ordered Ta0.75Nb0.25Pd2 [Immm, no. 71]
functional: MS-B86bl
remark: doubtful: it includes the strain energy of another functional's geometry
energy of mixing from TaPd2 and NbPd2 in the I4/mmm structure: -0.173 meV/atom